First-principles data

At the r2SCAN+rVV10 level, a ferroelectric Pca2_1 Hf0.5Zr0.5O2(001) film sandwiched between O-terminated RuO2(100) electrodes under short-circuit conditions (8 cation planes thick, ordered alloy, rutile RuO2 strained to fit the film, abrupt single-domain model, polarization counted from cubic fluorite, with 1 O removed for each outermost cation at its top interface, polarized away from the top interface, at the interface that the polarization points away from) (remark: not checked against measurements; an electrode reconstructed; the film reconstructed here) shows an areal density of contacts from the film's O to the electrode's Ru of 1.3 per nm², a shortest length of contacts from the film's O to the electrode's Ru of 2.25 Å, a mean length of contacts from the film's O to the electrode's Ru of 2.25 Å, an areal density of contacts from the film's Hf to the electrode's Ru of 7.6 per nm², a shortest length of contacts from the film's Hf to the electrode's Ru of 2.62 Å and a mean length of contacts from the film's Hf to the electrode's Ru of 3.26 Å.
According to r2SCAN+rVV10, the short-circuited Mo(110)/Pca2_1-Hf0.5Zr0.5O2(001)/Mo(110) heterostructure (8 cation planes thick, ordered alloy, bcc Mo strained to fit the film, abrupt single-domain model, polarization counted from cubic fluorite, with Ru in place of the metal of the electrode's first plane at its top interface, polarized away from the top interface, at the interface that the polarization points away from) (remark: not checked against measurements) has an areal density of contacts from the film's O to the electrode's Ru of 13.9 per nm², a shortest length of contacts from the film's O to the electrode's Ru of 1.97 Å, a mean length of contacts from the film's O to the electrode's Ru of 2.09 Å, an areal density of contacts from the film's Zr to the electrode's Ru of 10.1 per nm², a shortest length of contacts from the film's Zr to the electrode's Ru of 2.88 Å and a mean length of contacts from the film's Zr to the electrode's Ru of 3.26 Å.